DFT results

compound & symmetry & system & theory & result \\
\hline
AlB2-type TiB2 & P6/mmm & Sr substituting for Ti, 1 in 8 & r2SCAN & N(E) within ~0.4 eV of EF 0.179 states/eV per atom \\
Au12Zn3Cu & Im-3m & - & PBEsol & N(E) within ~0.4 eV of EF 0.331 states/eV per atom; ΔE_mix vs. Pm-3m Au3Cu and Pm-3m Au3Zn -0.197 meV/atom \\
Ca2GaAl & Cmcm & Zn substituting for Al, 1 in 8 & r2SCAN & N(E) within ~0.4 eV of EF 0.545 states/eV per atom \\
Zr6BiSb & Pm-3 & neutral Bi-on-Sb antisite, 32-atom cell & HSE06 & N(E) within ~0.4 eV of EF 1.060 states/eV per atom \\
monoclinic PdCu4 & C2/m, #12 & neutral boron interstitial (B_i), 30-atom supercell & r2SCAN+D3(BJ)-ATM & N(E) within ~0.4 eV of EF 0.308 states/eV per atom \\
orthorhombic HfPtPd2 & Cmcm, #63 & - & HSE06 & N(E) within ~0.4 eV of EF 0.205 states/eV per atom \\
Ti2InN MAX phase & - & - & AM05 & N(E) within ~0.4 eV of EF 0.536 states/eV per atom \\
monoclinic NbMoS2Se2 & Pm, #6 & neutral sulfur vacancy (V_S) (site 1 of 4), 24-atom supercell & r2SCAN & N(E) within ~0.4 eV of EF 0.458 states/eV per atom \\